formula & system & method & remark & Ti 2p3/2 core-level binding energy (CLBE, from the surface's pre-adsorption vacuum level, aligned to one measured peak) [eV] \\
\hline
hydroxylated anatase TiO$_2$(001) slab with 4.7 terminally bound OH per nm² of surface & surface Ti atom (bonded to 4 O, and to O of the adsorbate; 1.5 Å below the adsorbate-free surface's top heavy atom) beside the adsorbed product of the step OH* + MeOH → OMe* + H2O, coverage 0.78 per nm² & PBEsol ΔSCF on r2SCAN+rVV10 geometries & the real surface's full reconstruction is left out; its calibration, in a metal, may not carry over; the product may have lower forms; less sure for a transition metal in a compound & 462.77 \\